Calculations on trigonal Al1 Cl6 Mg1 Tl1 (P312, trigonal) with GGA-PBEsol yield a heat of formation of -1.58 eV/atom.
With GGA-PBEsol, we obtain for orthorhombic C1 Ge3 Mo2 Sn2 (Pmm2, orthorhombic) a heat of formation of 0.65 eV/atom.
Calculations on rhombohedral KH3N3C3O3Cl (R3m, rhombohedral) with GGA-PBEsol (remark: doubtful: it relaxed to a cell whose proportions differ from the given one's by over 8%) yield a heat of formation of -0.90 eV/atom.
With r²SCAN, we obtain for rhombohedral Cd4 S1 Se1 Te2 (R3m, rhombohedral) a heat of formation of -0.64 eV/atom.
Calculations on cubic Bi1 Ir1 Zr1 (F-43m, cubic) with RPA@r2SCAN yield a heat of formation of -0.75 eV/atom.
Calculations on VPt (P4/mmm) with GGA-PBEsol yield a heat of formation of -0.58 eV/atom.
With GGA-PBEsol, we obtain for tetragonal Ag2 Ga1 In1 S4 (I-42m, tetragonal) a heat of formation of -0.47 eV/atom.
With vdW-DF2, we obtain for hexagonal Al1 Au2 Zr1 (P63/mmc, hexagonal) a heat of formation of -0.47 eV/atom.